DFT results

1. In₇P₄Sb₃ (space group No. 160): TPSS (remark: doubtful: it includes the strain energy of another functional's geometry) heat of formation -0.09 eV/atom
2. Co₆PdPtSi₄ (space group No. 6): DFT-r2SCAN mean radius of the first coordination shell around the cobalt site 2.557 angstrom
3. BiAgRbCs (space group No. 11): DFT-HSE06 atomic volume 42.8 A^3/atom
4. BiSn₂Cu₆Ni₃ (space group No. 156): DFT-PBEsol atomic volume 13.9 A^3/atom